First-principles data

Within r²SCAN+D3(BJ), LaY₂CuO₆ (Pm) (remark: doubtful: it includes the strain energy of another functional's geometry) is found to have an energy of mixing from La3CuO6 and Y3CuO6 in the P2/m structure of 30.56 meV/atom.